DFT results

r²SCAN predicts that Ag1 Co2 Cu1 (Cm) has a mass density of 9.448 g/cc, a mean NN distance of 2.497 angstrom, an a of 7.393 angstrom, a b-axis lattice constant of 7.418 angstrom, a c-axis lattice parameter of 8.276 angstrom and a conventional unit-cell parameter β of 116.4 degrees.
HSE12s predicts that Hf1 K1 S2 (R-3m) has a calculated bandgap of 0.00 eV.
r²SCAN predicts that ordered Mg0.5Hg0.5S0.75Se0.25 (R-3m) has a ΔH_f of -0.82 eV per atom.
PBEsol gives Fe1 H4 K2 O10 S2 (P-1) a ΔH_f of -1.51 eV per atom.
EAM (force field) gives Al3 Pt1 Ti2 (P63/mmc) (+2% (0001) biaxial strain) an elastic strain energy of 3.752 meV/atom and an average in-plane stress (tensile positive) of 1.805 GPa.
HSE06 gives Ag1 In1 Mn1 Te2 (I-4m2) a calculated bandgap of 0.81 eV.
r²SCAN predicts that As1 La1 Pd1 Rh1 Sb1 (P4/nmm) (-1.5% (001) biaxial strain) (remark: doubtful) has a N(E) within ~0.2 eV of E_F of 0.397 states/eV per atom.
TASK predicts that Cu2MnCl4 (I-4) has a harmonic mean of the directional hole effective masses of 2.513 m0 and a maximum atom-resolved spin moment of 4.489 Bohr magnetons.
r²SCAN predicts that Be1 Cd3 Se1 Te3 (Amm2) has a lowest optical-branch frequency at the BZ center (negative for an imaginary mode) of 32.86 cm⁻¹.
MACE-MPA-0 (machine-learned potential) predicts that Ag1 Cs5 O2 Te1 (P4/mmm) has a lowest optical-branch frequency at the BZ center (negative for an imaginary mode) of 25.28 cm⁻¹.
GLLB-SC gives Ca1 Cl6 Si1 (Fm-3m) (remark: doubtful) a harmonic mean of the directional hole effective masses of 2.087 m0.
PBEsol gives Bi1 Fe2 Pd9 (I4/mmm) (7.5 GPa) (remark: not the ground state) an atomic volume of 14.4 Å³ per atom.